Simulation summary

Q: What does DFT (PBEsol) give for Se3 Y2 [P-3m1, no. 164] (shear strain of +0.75% between the [1-100] and [0001] directions)?
A: The mean distance to the nearest neighbour is 2.820 Å, the shortest distance from Y to its first shell of neighbours is 2.749 Å and the longest distance from Y to its first shell of neighbours is 3.130 Å.

Q: What does DFT (r2SCAN) give for Cu3 N1 [Pm-3m, no. 221] (shear strain of +5.4% between the [001] and [110] directions)?
A: The mean distance to the nearest neighbour is 1.894 Å, the shortest distance from N to its first shell of neighbours is 1.894 Å and the longest distance from N to its first shell of neighbours is 1.894 Å.

Task: estimate the hybrid DFT (HSE06) result for Sc6WO12 [R-3] (+2% uniaxial strain along [1-100], other dimensions held).
Answer: mean distance to the nearest neighbour 2.006 Å, shortest distance from O to its first shell of neighbours 1.914 Å and longest distance from O to its first shell of neighbours 2.258 Å

Task: estimate the DFT (r2SCAN) result for S3 Sb1 Sc4 [I4/mmm, no. 139] (lattice parameters set to Sc4AsS3 values).
Answer: mean distance to the nearest neighbour 2.589 Å and mean distance from the Sb site to its 6 nearest neighbours 2.694 Å

Task: estimate the r²SCAN+D3(BJ) result for B3 In3 N4 P2 [Amm2, no. 38] (lattice parameters set to In3B3N4As2 values).
Answer: mean distance to the nearest neighbour 1.723 Å and mean distance from the P site to its first shell of neighbours 2.506 Å

Q: What does DFT (r2SCAN) give for N1 Ti1 [P-6m2, no. 187] (lattice parameters set to MoN values)?
A: The mean distance to the nearest neighbour is 2.182 Å and the mean distance from the Ti site to its 6 nearest neighbours is 2.182 Å.

Task: estimate the hybrid DFT (HSE06) result for Cd1 Pb3 Te4 [R-3m, no. 166] (+2.4% biaxial strain in (0001), no Poisson relaxation).
Answer: mean distance to the nearest neighbour 3.230 Å, shortest distance from Pb to its first shell of neighbours 3.285 Å and longest distance from Pb to its first shell of neighbours 3.309 Å

Task: estimate the DFT (r2SCAN) result for Cd5 Mg2 Te7 [R3m, no. 160] (-2.4% strain along [0001], no Poisson relaxation).
Answer: mean distance to the nearest neighbour 2.794 Å, shortest distance from Cd to its first shell of neighbours 2.808 Å and longest distance from Cd to its first shell of neighbours 2.819 Å

Q: What does hybrid DFT (HSE06) give for B1 Sb1 [P42/mnm, no. 136] (shear strain of +1.2% between the [110] and [001] directions)?
A: The mean distance to the nearest neighbour is 2.242 Å, the shortest distance from Sb to its first shell of neighbours is 2.239 Å and the longest distance from Sb to its first shell of neighbours is 2.292 Å.

Q: What does DFT (r2SCAN) give for Tl2Se [P-3m1] (on the lattice of In2Se)?
A: The mean distance to the nearest neighbour is 2.933 Å and the mean distance from the Tl site to its 6 nearest neighbours is 3.081 Å.

Q: What does DFT (r2SCAN) give for Mn1 Ru1 [Imma, no. 74] (lattice parameters set to VRu values)?
A: The mean distance to the nearest neighbour is 2.571 Å and the mean distance from the Mn site to its 8 nearest neighbours is 2.595 Å.

Q: What does DFT (r2SCAN) give for Ca1 La2 O6 Rh1 [R-3, no. 148] (-2.25% biaxial strain in (0001), no Poisson relaxation)?
A: The mean distance to the nearest neighbour is 2.068 Å, the shortest distance from Rh to its first shell of neighbours is 1.970 Å and the longest distance from Rh to its first shell of neighbours is 1.970 Å.

Task: estimate the DFT (r2SCAN) result for hexagonal Ni3N (-3% strain along [11-20], no Poisson relaxation).
Answer: mean distance to the nearest neighbour 1.848 Å, shortest distance from Ni to its first shell of neighbours 1.844 Å and longest distance from Ni to its first shell of neighbours 1.860 Å

Q: What does DFT (r2SCAN) give for C2 Cr3 N4 W3 [P3m1, no. 156] (lattice parameters set to Nb3Cr3C2N4 values)?
A: The mean distance to the nearest neighbour is 2.099 Å and the mean distance from the W site to its 6 nearest neighbours is 2.180 Å.

Q: What does DFT (r2SCAN) give for Al3 B4 N7 [R3m, no. 160] (+1% strain along [11-20], no Poisson relaxation)?
A: The mean distance to the nearest neighbour is 1.618 Å, the shortest distance from B to its first shell of neighbours is 1.520 Å and the longest distance from B to its first shell of neighbours is 1.725 Å.

Q: What does DFT (r2SCAN) give for Nb1 Pb2 Ru3 V1 [R3m, no. 160] (lattice parameters set to NbVRu3Ge2 values)?
A: The mean distance to the nearest neighbour is 2.544 Å and the mean distance from the Pb site to its first shell of neighbours is 2.797 Å.

Task: estimate the DFT (PBEsol) result for B4 Mn1 [Immm, no. 71] (+2.4% biaxial strain in (100), no Poisson relaxation).
Answer: mean distance to the nearest neighbour 1.813 Å, shortest distance from B to its first shell of neighbours 1.743 Å and longest distance from B to its first shell of neighbours 2.205 Å

Q: What does DFT (r2SCAN) give for Ir1 Mn1 Sn1 Zr1 [F-43m, no. 216] (lattice parameters set to TiMnIrSn values)?
A: The mean distance to the nearest neighbour is 2.685 Å and the mean distance from the Zr site to its 8 nearest neighbours is 2.685 Å.

Task: estimate the DFT (r2SCAN) result for Ba4Sn2Sb5 [P2/m] (on the lattice of Ba4Sn2Bi5).
Answer: mean distance to the nearest neighbour 3.210 Å and mean distance from the Sb site to its first shell of neighbours 3.620 Å

Task: estimate the r²SCAN+rVV10 result for Ge2 Lu2 O5 [P-3m1, no. 164] (lattice parameters set to Sc2Ge2O5 values).
Answer: mean distance to the nearest neighbour 2.218 Å and mean distance from the Lu site to its 3 nearest neighbours 2.061 Å

Task: estimate the DFT (PBEsol) result for L12 FePd3 (-2.4% strain along [110], no Poisson relaxation).
Answer: mean distance to the nearest neighbour 2.644 Å, shortest distance from Pd to its first shell of neighbours 2.644 Å and longest distance from Pd to its first shell of neighbours 2.709 Å

Q: What does DFT (PBEsol) give for WCo2 [C2/m] (on the lattice of TaCo2)?
A: The mean distance to the nearest neighbour is 2.511 Å and the mean distance from the W site to its 12 nearest neighbours is 2.616 Å.

Q: What does DFT (PBEsol) give for C3 Ge2 Sn5 [P3m1, no. 156] (shear strain of +1.12% between the [1-100] and [11-20] directions)?
A: The mean distance to the nearest neighbour is 2.281 Å, the shortest distance from Sn to its first shell of neighbours is 2.191 Å and the longest distance from Sn to its first shell of neighbours is 2.294 Å.

Task: estimate the DFT (r2SCAN) result for As7 In8 N1 [R3, no. 146] (shear strain of +1.5% between the [1-100] and [0001] directions).
Answer: mean distance to the nearest neighbour 2.494 Å, shortest distance from As to its first shell of neighbours 2.597 Å and longest distance from As to its first shell of neighbours 2.797 Å